DFT results

| crystal | symmetry | case | method | remark | CBM effective mass [m₀] |
|---|---|---|---|---|---|
| KRb₃CdP₂ | R3m, no. 160 | - | SCAN+rVV10 | - | 0.28 |
| ZrSnPtSe5S | Cm | - | rev-vdW-DF2 | - | 0.67 |
| ordered InSe₀.₇₅S₀.₂₅ | Pm, no. 6 | - | HISS | - | 0.16 |
| Ba₂SiSe₂S₂ | P2₁/m, no. 11 | - | PBEsol | - | 0.49 |
| TlBO₃ | R3̄c, no. 167 | - | PBEsol | - | 0.33 |
| BiSeI | P2₁/m, no. 11 | two-dimensional (2D) nanosheet, 2-layer stack | rVV10 | - | 0.19 |
| CaOCl | C2/m, no. 12 | - | rVV10 | doubtful | 1.32 |
| Zr₂TiS₆ | C2/m, no. 12 | - | vdW-DF-cx | doubtful | 0.61 |